Within r²SCAN, NbPdSi [Pnma] (r2SCAN structure, axes b < a < c) is found to have a ρ₀λ product along a (constant mean free path approximation) of 18.3 ×10⁻¹⁶ Ω m², a resistivity–mean free path product for transport along b, constant-λ approximation of 20.7 ×10⁻¹⁶ Ω m², a resistivity–mean free path product for transport along c, constant-λ approximation of 17.5 ×10⁻¹⁶ Ω m² and a resistivity times electron mean free path (same λ for all states, from the directional mean of the conductivity) of 18.7 ×10⁻¹⁶ Ω m². K4Au7Ge2 [R-3m] (r2SCAN structure) was studied in r2SCAN with spin–orbit coupling, where its ρ₀λ product along a (constant mean free path approximation) equals 58.6 ×10⁻¹⁶ Ω m², its resistivity–mean free path product for transport along c, constant-λ approximation equals 30.6 ×10⁻¹⁶ Ω m² and its resistivity times electron mean free path (same λ for all states, from the directional mean of the conductivity) equals 44.9 ×10⁻¹⁶ Ω m². orthorhombic Rh$_{2}$B [No. 62] (r²SCAN geometry, b < a < c setting) was studied in r²SCAN, where its ρ₀λ product along a (constant mean free path approximation) equals 11.5 ×10⁻¹⁶ Ω m², its resistivity–mean free path product for transport along b, constant-λ approximation equals 10.9 ×10⁻¹⁶ Ω m², its resistivity–mean free path product for transport along c, constant-λ approximation equals 16.0 ×10⁻¹⁶ Ω m² and its resistivity times electron mean free path (same λ for all states, from the directional mean of the conductivity) equals 12.4 ×10⁻¹⁶ Ω m². tetragonal La$_{3}$In$_{4}$Ge [No. 140] (at the r2SCAN equilibrium geometry) was studied in GGA-PBEsol, where its ρ₀λ product along a (constant mean free path approximation) equals 29.6 ×10⁻¹⁶ Ω m², its resistivity–mean free path product for transport along c, constant-λ approximation equals 32.0 ×10⁻¹⁶ Ω m² and its resistivity times electron mean free path (same λ for all states, from the directional mean of the conductivity) equals 30.3 ×10⁻¹⁶ Ω m². cubic Li$_{3}$Au [No. 225] (at the r2SCAN equilibrium geometry) was studied in r²SCAN (remark: the lattice has imaginary phonons at 295 K in one or more functionals), where its ρλ at constant λ equals 12.4 ×10⁻¹⁶ Ω m². Within r2SCAN with spin–orbit coupling, cubic LuCu$_{5}$ [No. 216] (at the r2SCAN equilibrium geometry) is found to have a ρλ at constant λ of 13.9 ×10⁻¹⁶ Ω m². Within r2SCAN with spin–orbit coupling, epsilon-HfH$_{2}$ [No. 139] (at the r2SCAN equilibrium geometry) is found to have a ρ₀λ product along a (constant mean free path approximation) of 23.2 ×10⁻¹⁶ Ω m², a resistivity–mean free path product for transport along c, constant-λ approximation of 21.4 ×10⁻¹⁶ Ω m² and a resistivity times electron mean free path (same λ for all states, from the directional mean of the conductivity) of 22.6 ×10⁻¹⁶ Ω m². orthorhombic K$_{4}$P$_{3}$ [No. 63] (r2SCAN-relaxed structure, a < b < c) was studied in HSE (remark: without dispersion, so weakly bound layers or chains may lie too far apart), where its ρ₀λ product along a (constant mean free path approximation) equals 28.8 ×10⁻¹⁶ Ω m², its resistivity–mean free path product for transport along b, constant-λ approximation equals 1660 ×10⁻¹⁶ Ω m², its resistivity–mean free path product for transport along c, constant-λ approximation equals 272 ×10⁻¹⁶ Ω m² and its resistivity times electron mean free path (same λ for all states, from the directional mean of the conductivity) equals 76.9 ×10⁻¹⁶ Ω m². tetragonal Y$_{5}$Al$_{3}$C$_{4}$ [No. 127] (at the r2SCAN equilibrium geometry) was studied in r2SCAN with spin–orbit coupling, where its ρ₀λ product along a (constant mean free path approximation) equals 38.9 ×10⁻¹⁶ Ω m², its resistivity–mean free path product for transport along c, constant-λ approximation equals 23.8 ×10⁻¹⁶ Ω m² and its resistivity times electron mean free path (same λ for all states, from the directional mean of the conductivity) equals 32.1 ×10⁻¹⁶ Ω m². orthorhombic SrZnSb$_{2}$ [No. 62] (r²SCAN geometry, b < c < a setting) was studied in r2SCAN with spin–orbit coupling (remark: without dispersion, so weakly bound layers or chains may lie too far apart; its Fermi surface is small, so slight doping could change this greatly), where its ρ₀λ product along a (constant mean free path approximation) equals 444 ×10⁻¹⁶ Ω m², its resistivity–mean free path product for transport along b, constant-λ approximation equals 464 ×10⁻¹⁶ Ω m², its resistivity–mean free path product for transport along c, constant-λ approximation equals 517 ×10⁻¹⁶ Ω m² and its resistivity times electron mean free path (same λ for all states, from the directional mean of the conductivity) equals 473 ×10⁻¹⁶ Ω m². CuAu-type LiBi was studied in GGA-PBEsol (remark: not checked against measurements), where its ρ₀λ product along a (constant mean free path approximation) equals 8.38 ×10⁻¹⁶ Ω m², its resistivity–mean free path product for transport along c, constant-λ approximation equals 14.6 ×10⁻¹⁶ Ω m² and its direction-averaged ρ₀λ product (constant mean free path approximation) equals 9.77 ×10⁻¹⁶ Ω m². La3Se4 [I-43d] (r2SCAN structure) was studied in HSE (remark: without dispersion, so weakly bound layers or chains may lie too far apart), where its ρλ at constant λ equals 25.5 ×10⁻¹⁶ Ω m². tetragonal LuNi$_{2}$Ge$_{2}$ [No. 139] was studied in GGA-PBEsol (remark: not checked against measurements), where its ρ₀λ product along a (constant mean free path approximation) equals 12.1 ×10⁻¹⁶ Ω m², its resistivity–mean free path product for transport along c, constant-λ approximation equals 8.17 ×10⁻¹⁶ Ω m² and its direction-averaged ρ₀λ product (constant mean free path approximation) equals 10.4 ×10⁻¹⁶ Ω m². Within r²SCAN, orthorhombic TaNiB [No. 63] (r²SCAN geometry, c < a < b setting) is found to have a ρ₀λ product along a (constant mean free path approximation) of 11.3 ×10⁻¹⁶ Ω m², a resistivity–mean free path product for transport along b, constant-λ approximation of 42.8 ×10⁻¹⁶ Ω m², a resistivity–mean free path product for transport along c, constant-λ approximation of 14.3 ×10⁻¹⁶ Ω m² and a resistivity times electron mean free path (same λ for all states, from the directional mean of the conductivity) of 16.5 ×10⁻¹⁶ Ω m². Within GGA-PBEsol, cubic SiP$_{2}$ (at the r2SCAN equilibrium geometry) is found to have a ρλ at constant λ of 29.4 ×10⁻¹⁶ Ω m². tetragonal HfNi$_{4}$As$_{2}$ [No. 136] (at the r2SCAN equilibrium geometry) was studied in HSE, where its ρ₀λ product along a (constant mean free path approximation) equals 13.6 ×10⁻¹⁶ Ω m², its resistivity–mean free path product for transport along c, constant-λ approximation equals 9.95 ×10⁻¹⁶ Ω m² and its resistivity times electron mean free path (same λ for all states, from the directional mean of the conductivity) equals 12.1 ×10⁻¹⁶ Ω m². tetragonal HfCo$_{2}$Si$_{2}$ [No. 139] (at the r2SCAN equilibrium geometry) was studied in r2SCAN with spin–orbit coupling, where its ρ₀λ product along a (constant mean free path approximation) equals 17.2 ×10⁻¹⁶ Ω m², its resistivity–mean free path product for transport along c, constant-λ approximation equals 8.58 ×10⁻¹⁶ Ω m² and its resistivity times electron mean free path (same λ for all states, from the directional mean of the conductivity) equals 12.9 ×10⁻¹⁶ Ω m². Within r²SCAN, tetragonal LuOs$_{2}$Si$_{2}$ [No. 139] (at the r2SCAN equilibrium geometry) is found to have a ρ₀λ product along a (constant mean free path approximation) of 13.4 ×10⁻¹⁶ Ω m², a resistivity–mean free path product for transport along c, constant-λ approximation of 9.66 ×10⁻¹⁶ Ω m² and a resistivity times electron mean free path (same λ for all states, from the directional mean of the conductivity) of 11.9 ×10⁻¹⁶ Ω m². Within r²SCAN, K2SrIn7 [Cmcm] (r2SCAN structure, axes a < b < c) is found to have a ρ₀λ product along a (constant mean free path approximation) of 33.7 ×10⁻¹⁶ Ω m², a resistivity–mean free path product for transport along b, constant-λ approximation of 47.4 ×10⁻¹⁶ Ω m², a resistivity–mean free path product for transport along c, constant-λ approximation of 51.1 ×10⁻¹⁶ Ω m² and a resistivity times electron mean free path (same λ for all states, from the directional mean of the conductivity) of 42.6 ×10⁻¹⁶ Ω m². Within r2SCAN with spin–orbit coupling, orthorhombic Ga [No. 63] (relaxed using the r2SCAN functional, a the shortest axis and b the longest) (remark: the lattice has imaginary phonons at 295 K in one or more functionals) is found to have a ρ₀λ product along a (constant mean free path approximation) of 8.36 ×10⁻¹⁶ Ω m², a resistivity–mean free path product for transport along b, constant-λ approximation of 8.20 ×10⁻¹⁶ Ω m², a resistivity–mean free path product for transport along c, constant-λ approximation of 5.65 ×10⁻¹⁶ Ω m² and a resistivity times electron mean free path (same λ for all states, from the directional mean of the conductivity) of 7.17 ×10⁻¹⁶ Ω m². Within HSE, orthorhombic Y$_{2}$Ir$_{3}$Ge$_{5}$ [No. 72] (r²SCAN geometry, c < a < b setting) is found to have a ρ₀λ product along a (constant mean free path approximation) of 33.5 ×10⁻¹⁶ Ω m², a resistivity–mean free path product for transport along b, constant-λ approximation of 26.7 ×10⁻¹⁶ Ω m², a resistivity–mean free path product for transport along c, constant-λ approximation of 30.4 ×10⁻¹⁶ Ω m² and a resistivity times electron mean free path (same λ for all states, from the directional mean of the conductivity) of 29.9 ×10⁻¹⁶ Ω m². B2 LuZn (at the r2SCAN equilibrium geometry) was studied in HSE, where its ρλ at constant λ equals 11.1 ×10⁻¹⁶ Ω m². Mg4Ir7As6 [Im-3m] (r2SCAN structure) was studied in r²SCAN, where its ρλ at constant λ equals 26.0 ×10⁻¹⁶ Ω m². Within HSE, Hf5CuPb3 [P63/mcm] (r2SCAN structure) is found to have a ρ₀λ product along a (constant mean free path approximation) of 36.0 ×10⁻¹⁶ Ω m², a resistivity–mean free path product for transport along c, constant-λ approximation of 10.1 ×10⁻¹⁶ Ω m² and a resistivity times electron mean free path (same λ for all states, from the directional mean of the conductivity) of 19.4 ×10⁻¹⁶ Ω m².